DFT results

r2SCAN+rVV10 run on α-cristobalite SiO2(101) with single silanols (one OH per surface Si) at 4.9 per nm², reaction O-SiH2I* + NH3 → O-SiH2(NH2)* + HI (co-reactant's ligand exchange; following O-H* + SiH2I2 → O-SiH2I* + HI; the grafted Si is bonded to one O of the surface), surface cell area 1.63 nm² (remark: not checked against measurements) finished: adsorption energy before reaction (negative if bound) = -0.70 eV, reaction energy (from the separated reactants to the separated products) = 0.03 eV, reaction energy (from the separated reactants to the adsorbed products, before desorption) = -0.35 eV, desorption energy of the gaseous product = 0.38 eV
ωB97M-V//r2SCAN+rVV10 with a CCSD(T) cluster correction run on OH/H-terminated Si(100)-(2×1), one OH and one H per dimer, with the OH groups all on one side of the row, etch step (*Si)2(*SiH)Si(OH) + HCl(g) → (*Si)(*SiH)SiCl(OH) + *SiH (HCl breaking the Si-Si back bond), surface unit cell of 1.18 nm² (remark: not checked against measurements) finished: adsorption energy before reaction (negative if bound) = -0.44 eV, reaction energy (from the separated reactants to the product) = -0.44 eV
RPBE//r2SCAN+rVV10 run on clean Si0.5Ge0.5(001) 2x1, reaction SiH3CH3(g) → SiH2CH3* + H* (dissociative adsorption) at the two atoms of one dimer (bare Si and bare Si), surface cell area 2.46 nm² (remark: not checked against measurements; one random arrangement of the alloy) finished: adsorption energy before reaction (negative if bound) = 0.03 eV, reaction energy (from the separated reactants to the product) = -1.55 eV
rev-vdW-DF2//r2SCAN+rVV10 run on clean (10-10)-oriented GaN surface, reaction SiH4(g) → SiH3* + H* (dissociative adsorption; SiH3 goes to the N atom and H to the Ga atom) at two bonded surface atoms (bare Ga and bare N), surface cell area 1.32 nm² (remark: not checked against measurements) finished: adsorption energy before reaction (negative if bound) = -0.41 eV, reaction energy (from the separated reactants to the product) = -2.28 eV